[vdW-DF-cx] La2Ti2O7 (space group C2/m), (110) surface plane, 17.3 Å slab: ionization energy = 5.91 eV
[r2SCAN+D3(BJ)] In7GaTe3Se5 (space group P3m1), neutral Se vacancy (site 3 of 5), 48-atom cell, from the pure elements: defect formation energy = 2.84 eV
[r2SCAN] Pb3CdS4 (space group Imm2): energy of formation = -0.64 eV/atom
[PBEsol] In4GaAlN6 (space group P3), neutral nitrogen self-interstitial (N_{i}), 36-site supercell, all Δμ = 0 relative to the elemental phases: defect formation energy = 3.11 eV
[r2SCAN] SnGeO3 (space group R-3), 2D sheet, 1-layer-thick film: electron affinity = 1.67 eV
[PET-OMAD-S (machine-learned potential)] ordered Sn0.125Ge0.125Si0.75 (space group Amm2), neutral germanium-on-silicon antisite defect (GeSi) (next to 2 Ge and 2 Si), 64-site supercell, all Δμ = 0 relative to the elemental phases: defect formation energy = -0.06 eV
[r2SCAN+D3(BJ)] DySI (space group Pmmn), 2D sheet, 1-layer-thick film (remark: not the ground state; doubtful): cleavage energy = 0.19 J/m2
[PBEsol] Sr3Fe3Si2NbO14 (space group P321), antimony incorporated on the silicon sublattice (SbSi), 1 out of 6 (remark: not the ground state): substitution energy = 5.88 eV
[r2SCAN] RuIr5 (space group Cmmm): volume = 14.1 Å³/atom
[HLE17] V9Ir (space group C2/m), (100) surface plane, 12.0 Å slab: density of states within about 0.2 eV of the Fermi level = 1.319 states/eV per atom
[r2SCAN] Ni2AuAgSn4 (space group C2/m): density of states within about 0.2 eV of the Fermi level = 0.423 states/eV per atom
[rev-vdW-DF2] Sr3SSe2 (space group P-3m1), neutral sulfur self-interstitial (S_{i}), 24-site supercell, all Δμ = 0 relative to the elemental phases (remark: doubtful: it includes the strain energy of another functional's geometry): defect formation energy = 1.27 eV